Calculated properties

crystal & space group & method & result \\
\hline
LuSc₂InN₄ & P4/mmm & GGA-PBEsol & shear modulus (Hill average) 137.2 GPa; Young's modulus (Hill average) 333.3 GPa; elastic constant C11 368.4 GPa; elastic constant C12 108.5 GPa; elastic constant C13 107.9 GPa \\
FrBiCl6 & R-3 & SOGGA & shear modulus (Hill average) 3.22 GPa; Young's modulus (Hill average) 8.49 GPa; elastic constant C11 12.29 GPa; elastic constant C12 4.69 GPa; elastic constant C13 3.69 GPa \\
CsLiHgTe₂ & Cmme & GGA-PBEsol & shear modulus (Hill average) 7.57 GPa; Young's modulus (Hill average) 19.50 GPa; Poisson's ratio (Hill average) 0.289; longitudinal speed of sound in a polycrystal 2.119 km/s; transverse speed of sound in a polycrystal 1.155 km/s; elastic Debye temperature 117.4 K \\
Hg₃Zn₂Se₅ & Imm2 & Stillinger-Weber (force field) & shear modulus (Hill average) 21.52 GPa; Young's modulus (Hill average) 57.31 GPa; Poisson's ratio (Hill average) 0.332; longitudinal speed of sound in a polycrystal 3.435 km/s; transverse speed of sound in a polycrystal 1.724 km/s; elastic Debye temperature 194.7 K \\
MgZn₈ & I4/mmm & PET-OMat-S (machine-learned potential) & shear modulus (Hill average) 8.56 GPa; Young's modulus (Hill average) 24.61 GPa; elastic constant C11 73.45 GPa; elastic constant C12 66.64 GPa; elastic constant C13 53.80 GPa; elastic constant C33 90.66 GPa \\
Hf₃InN₄ & Pm-3m & MACE-MPA-0 (machine-learned potential) & shear modulus (Hill average) 104.3 GPa; Young's modulus (Hill average) 276.5 GPa; highest zone-centre vibration of the computed cell 389.6 cm⁻¹; energy of mixing from HfN and InN in the Fm-3m structure 105.8 meV/atom; Poisson's ratio (Hill average) 0.326; longitudinal speed of sound in a polycrystal 5.733 km/s \\
Zr₂SiN & R-3m & PET-OMAD-S (machine-learned potential) & shear modulus (Hill average) 58.90 GPa; Young's modulus (Hill average) 157.4 GPa; elastic constant C11 242.5 GPa; elastic constant C12 101.8 GPa; elastic constant C13 123.4 GPa; elastic constant C33 261.0 GPa \\
In5P3Sb2 & I-4m2 & PET-OMAD-S (machine-learned potential) & shear modulus (Hill average) 22.69 GPa; Young's modulus (Hill average) 59.67 GPa; elastic constant C11 89.86 GPa; elastic constant C12 27.03 GPa; elastic constant C13 44.39 GPa; elastic constant C33 71.91 GPa \\
Na2TlPBr6 & R-3 & MACE-MPA-0 (machine-learned potential) & shear modulus (Hill average) 6.03 GPa; Young's modulus (Hill average) 15.26 GPa; elastic constant C11 23.96 GPa; elastic constant C12 8.06 GPa; elastic constant C13 5.45 GPa; elastic constant C33 14.89 GPa \\
TaRuCoCu & F-43m & PET-OMat-S (machine-learned potential) & shear modulus (Hill average) 43.86 GPa; Young's modulus (Hill average) 122.7 GPa; elastic constant C11 215.7 GPa; elastic constant C12 195.5 GPa; elastic constant C44 102.8 GPa; Poisson's ratio (Hill average) 0.399 \\
Ag₅Cu₃ & P4/mmm & PET-OMAD-S (machine-learned potential) & shear modulus (Hill average) 40.41 GPa; Young's modulus (Hill average) 109.6 GPa; elastic constant C11 188.2 GPa; elastic constant C12 83.29 GPa; elastic constant C13 113.9 GPa; elastic constant C33 142.8 GPa \\
potassium hexafluoroosmate(V) & R-3m & SevenNet-l3i5 (machine-learned potential) & shear modulus (Hill average) 4.03 GPa; Young's modulus (Hill average) 11.31 GPa; elastic constant C11 26.44 GPa; elastic constant C12 18.75 GPa; elastic constant C13 12.66 GPa; elastic constant C33 32.38 GPa \\